First-principles data

diamond (C), Ge-vacancy complex (VC–GeC), in its lowest form at each charge by r²SCAN → relaxation volume in charge state 0 5.3 Å³, rate of change of formation energy with (001) in-plane biaxial tensile strain at charge 0 -266 meV/%, strain derivative of the defect formation energy for uniaxial stress along [110] (tensile strain positive), charge state 0, minimum over defect orientations -277 meV/%, strain derivative of the defect formation energy for uniaxial stress along [110] (tensile strain positive), charge state 0, maximum over defect orientations 14 meV/%
freestanding single-vacancy graphene (one C removed) with one S atom on it by HSE06-D3(BJ) on r2SCAN+rVV10 geometries (remark: r2SCAN+rVV10 missed the one such barrier measured; only between two bound sites, not for getting free; partly strain, at r2SCAN+rVV10's lattice constant) → through-sheet diffusion barrier measured from the landing position 2.43 eV
bare monoclinic ZrO2(-111), F atom (bonded to 2 Zr of the surface) of reacted F2 (split into 2 × F (on Zr)), coverage 0.75 per nm² by PBEsol ΔSCF on r2SCAN+rVV10 geometries (remark: its lab check passed, but had no case like this; other products may be lower) → binding energy E$_{b}$ of the fluorine 1s level with respect to the vacuum level of the surface without adsorbates (calibrated to one measured line) 689.72 eV
amorphous TiO2 with 4.1 OH per nm², reaction OH* + Hacac → acac* + H2O (Hacac = acetylacetone (enol)), 1.46 nm² cell by r2SCAN+rVV10 (remark: one patch of a glass that a learned potential made) → product-state length of the newly formed Ti–O bond 1.98 Å
the gas-phase ion-pair formation e⁻ + GaH2(NHMe) → GaH2⁻ + NHMe⁺ (rearranged) + e⁻ by PBE0-D3(BJ)//ωB97X-D3(BJ) (remark: not checked against measurements) → thermodynamic threshold energy at 0 K 8.52 eV
the gas-phase reaction MoOF4 + HOSiH2OSiH2OH → Mo(OSiH2OSiH2OH)(OH)F4, path: proton relay through the neighboring OH; second reactant: a molecular model of a pair of neighbouring silanols; surface modeled: silica by transition-state theory with Eckart tunneling on ωB97M-V//ωB97X-D3(BJ) (remark: not checked against measurements; the direct proton transfer may be lower) → log₁₀ of the second-order rate constant (cm³ molecule⁻¹ s⁻¹) in the infinite-pressure limit at 100 °C -24.3, log₁₀ of the second-order rate constant (cm³ molecule⁻¹ s⁻¹) in the infinite-pressure limit at 200 °C -22.7, log₁₀ of the second-order rate constant (cm³ molecule⁻¹ s⁻¹) in the infinite-pressure limit at 300 °C -21.6, log₁₀ of the second-order rate constant (cm³ molecule⁻¹ s⁻¹) in the infinite-pressure limit at 400 °C -20.8
P on In's site near the interface of HfO2 on In-terminated InP(001), 3.6 Å into the InP from interface 1, the upper cation-terminated (001) face of InP against HfO2, at a site bonded to 4 P by HSE06 (remark: one site in one model; its depth differs with its charge) → net spin moment, q = +1 1 μ_B, d$_{min}$ of the P atom (bond to O, q = +1) 1.626 Å, IAO atomic charge of P for the defect in charge state +1 0.59 e, Hirshfeld spin population of the most spin-polarized atom, In, charge state +1 0.23 μ_B
pre-reactive complex of CH$_{3}$CH$_{2}$OH and Si(O)(OSiH$_{3}$)$_{2}$ leading to Si(OH)(OSiH$_{3}$)$_{2}$(OCH$_{2}$CH$_{3}$) in the gas phase, singlet; second reactant: a molecular model of a silanone, which is an Si=O; surface modeled: silica by ωB97X-D3(BJ) → ΔS(298 K, 1 bar) relative to separated reactants -173.2 J/(mol K), sum of Hirshfeld charges on the atoms of the first reactant 0.39 e
Cs (Fm$\bar{3}$m, cubic), r2SCAN structure by r2SCAN + Boltzmann transport with a constant mean free path (remark: this method missed its lab check) → initial slope dρ_H/dB of the ordinary Hall resistivity at 295 K (negative if electron-like) -7.61 ×10⁻¹⁰ m³/C
bare Cu(111) versus methylated amorphous SiO2 (a model of SiOCH), with 2.8 Si-CH3 and 1.4 OH per nm², initial uptake of HfCl4 after the inhibitor butylphosphonic acid (100 Pa; a full layer wherever it stays), precursor at 10 Pa by transition-state theory on optB88-vdW//r2SCAN+rVV10 (no better than guessing on published processes) (remark: r2SCAN+rVV10 missed its lab check on sticking probabilities; first steps on ideal surfaces, not a film's selectivity; one patch of a glass that a learned potential made; the limits are for a further step that takes 1 s or no time; the slab may have a lower form; this approach missed its lab check on selectivity; uptake on Cu(111) is rough) → lower bound on the uptake rate on Cu(111) relative to that on SiOCH at 150 °C, as log10 -17.3, lower bound on the uptake rate on Cu(111) relative to that on SiOCH at 250 °C, as log10 -17.3, lower bound on the uptake rate on Cu(111) relative to that on SiOCH at 350 °C, as log10 -17.2, upper bound of log_10(r_Cu(111)/r_SiOCH), r = uptake rate, at 150 °C -11.5, upper bound of log_10(r_Cu(111)/r_SiOCH), r = uptake rate, at 250 °C -10.0, upper bound of log_10(r_Cu(111)/r_SiOCH), r = uptake rate, at 350 °C -9.0
shorted metal-ferroelectric-metal structure of Pca2_1 HfO$_{2}$(001) with Hf(0001) as top and bottom electrodes, 8 cation planes thick, hcp Hf strained to fit the film, abrupt single-domain model, polarization counted from cubic fluorite by PBEsol with a finer k-mesh on r2SCAN+rVV10 geometries (remark: the same calculation in r2SCAN+rVV10 missed its lab check; the electrode is strained by up to 5.6%; includes any change in the interface's bonding) → change in electron Schottky barrier height on polarization reversal (P away from minus toward the electrode) -0.43 eV
bare (100)-oriented copper surface, surface Cu atom (bonded to 8 Cu, and to O of the adsorbate; 0.1 Å above the adsorbate-free surface's top heavy atom) beside intact adsorbed EtOH, coverage 0.99 per nm² by PBEsol ΔSCF on r2SCAN+rVV10 geometries → binding energy E$_{b}$ of the copper 2p3/2 level with respect to the Fermi energy after calibration to one experimental line 932.33 eV, Cu 2p3/2 binding energy shift relative to the substrate peak -0.48 eV
amorphous HfO2 with 6.7 OH per nm², hexafluoroacetylacetone (enol) adsorbed, 1.19 nm² cell by ωB97M-V//r2SCAN+rVV10 (remark: not checked against measurements; one patch of a glass that a learned potential made) → E$_{ads}$ of the molecule (negative = bound) -1.28 eV
Sr/1T-SnS$_{2}$ monolayer with one upper-face S monovacancy (one Sr atom, no substrate) by r2SCAN+rVV10 (remark: not checked against measurements; a trap on the path costs more to leave; the highest hop lies on one face, not in the crossing) → through-sheet diffusion barrier from above, starting at the landing site 1.13 eV, through-sheet diffusion barrier from below, starting at the landing site 1.47 eV
(2×1)-reconstructed Si(100) surface with one H per dimer atom, of which 1.7 per nm² are then replaced with F, recoil ejection of F from the surface, kick along the outward normal to the F atom, which has 1 F-Si bond to the surface and is outermost, 1.18 nm² cell at 0 K, one trajectory after a recoil of 6.778 eV by r2SCAN molecular dynamics → atomic-sphere magnetic moment of the F at t = 6.78 fs 0.00 μ_B, atomic-sphere magnetic moment of the F at t = 14.87 fs 0.00 μ_B, atomic-sphere magnetic moment of the F at t = 23.87 fs 0.00 μ_B, atomic-sphere magnetic moment of the F at t = 35.87 fs 0.44 μ_B, atomic-sphere magnetic moment of the F at t = 49.37 fs 0.53 μ_B
tetragonal (P42/nmc) HfO2 with Gd on 6.25% of the cation sites, Ce on 3.12% of the cation sites and compensating vacancies on 1.56% of the O sites, stress-free, one quasi-random Hf29Gd2CeO63 cell by r2SCAN+rVV10 → mean net Bader charge of Gd 2.22 e, mean net Bader charge of Hf 2.73 e, mean net Bader charge of Ce 2.42 e, mean net Bader charge of O -1.37 e
polar dissociation of an isolated ReO$_{2}$F molecule to ReOF⁺ and O⁻ by electron impact by CCSD(T)//ωB97X-D3(BJ) (remark: not checked against measurements; some of this molecule's thresholds have a large triples correction) → thermodynamic threshold energy at 0 K 14.68 eV
gas-phase dissociation MoCp(allyl)(CO)2⁺ → Mo(allyl)(CO)2 + Cp⁺ by ωB97M-V//ωB97X-D3(BJ) (remark: not checked against measurements; a ground state's spin is unsure) → E$_{diss}$ at 0 K 6.52 eV
the reaction Al(CH3)3* + MoF6* → Al(CH3)3F* + MoF5* on Mo(110) by harmonic transition-state theory on rev-vdW-DF2 (remark: this method missed its lab check on barriers; only an estimate, as no saddle converged) → log10 of the backward rate constant in site⁻¹ s⁻¹ at 300 °C and unit coverages -1.3
RhHg$_{2}$ (P4/mmm, tetragonal), r2SCAN structure by r2SCAN + Boltzmann transport with a constant mean free path (remark: not checked against measurements) → three-axis average of the transverse orbital MR at a field-mean free path product of 100 T nm 0.91 %, three-axis average of the transverse orbital MR at a field-mean free path product of 1000 T nm 23 %, longitudinal orbital magnetoresistance Δρ/ρ at Bℓ = 100 T nm, averaged over three axes 0.24 %, longitudinal orbital magnetoresistance Δρ/ρ at Bℓ = 1000 T nm, averaged over three axes 7.5 %
amorphous Si3N4 with 4.3 NH2 and 4.3 NH per nm², reaction N-H* + Ru(PhEt)(Et-chd) → N-Ru(Et-chd)(PhEt·H)* (Ru(PhEt)(Et-chd) = (1-ethyl-1,4-cyclohexadiene)(ethylbenzene)ruthenium), 1.16 nm² cell, gas at 10 Pa by transition-state theory on HSE06-D3(BJ)//r2SCAN+rVV10 (remark: r2SCAN+rVV10 missed its lab check on sticking probabilities; a lower path may exist; crowded by its periodic images; its edge-sharing tetrahedra may be unusually reactive; one patch of a glass that a learned potential made; the adsorbed and transition states count from slightly different forms of the surface; the reference surface relaxed to a lower form; the slab has a lower form; with estimated vibrations) → lg(k/s⁻¹) for the reaction starting from the adsorbed state, 250 °C -7.7
Dy2O3 (Ia-3), interstitial B by HSE06 (remark: a lower state may be missing; a further charge may be stable; this method missed its lab check) → most positive thermodynamically stable charge state 3 e, lowest stable defect charge state -1 e
rupture of the Si–N linkage of Si(NH$_{2}$)(OH)$_{2}$–NH$_{2}$ (a molecular model of silicon nitride) on reaction with the F⁻ ion in water, 3 further explicit waters, etchant at 1 mol/L, associative path by r2SCAN-D4/SMD//B3LYP-D4 (remark: this method missed its lab check; ωB97M-V's Si-N barriers are far below those from measured etch rates) → Gibbs free energy barrier at 25 °C (largest rise from the reactants or any preceding minimum) 52.3 kJ mol⁻¹, log10 of the Eyring rate constant per bond (s⁻¹) at 25 °C and 1 M etchant 3.6
dissociative ionization of gaseous TaO(OH) into Ta(OH) + O⁺ + 2 e⁻ by electron impact by r2SCAN-D4//ωB97X-D3(BJ) (remark: not checked against measurements) → thermodynamic threshold energy at 0 K 22.22 eV